fragmentation of a free SbCl molecule into Sb⁺ + Cl⁻ by inelastic electron scattering by B2GP-PLYP-D3(BJ)//ωB97X-D3(BJ) (remark: not checked against measurements; an atom's spin-orbit lowering may be too small) → thermochemical threshold energy at 0 K 8.18 eV
the reaction SiF3N(CH3)2* → SiF2N(CH3)2* + F* on Si-terminated hexagonal MoSi2(10-11) by RPBE//rev-vdW-DF2 (remark: not checked against measurements) → reaction energy (each species adsorbed separately) -0.16 eV
alpha-alumina [#167], (V_Al + H_i) complex, charge -1, spin 1/2, about C1 symmetry, nucleus: O with 4 Al at 1.86 to 2.08 Å, 2.29 Å from the atom with the most spin by PBEsol on HSE06 geometries → isotropic ¹⁷O hyperfine coupling a -22.6 MHz, axial ¹⁷O hyperfine coupling b (A∥ = a + 2b) -23.6 MHz, quadrupole coupling eQVzz/h of ¹⁷O 3.19 MHz, net spin on the atom (in its Voronoi cell) 0.145 electrons
amorphous In-Ga-Zn oxide (In:Ga:Zn = 1:3:6), O atom (bonded to 1 Ga and 2 Zn; 3.70 Å from the defect) at an O vacancy (charge +2; the missing O was bonded to 1 In and 2 Zn; nearest metals In at 2.1 Å, Zn at 2.3 Å, Zn at 3.0 Å, Ga at 3.3 Å and Zn at 3.4 Å) by DFT-r2SCAN (remark: such values missed their lab check; a learned potential made the glass) → quadrupole coupling C_Q of ¹⁷O 6.56 MHz, field-gradient asymmetry η 0.28